Calculated properties

ScMo3N6 in P63/mcm
functional: r2SCAN
bulk modulus: 293 GPa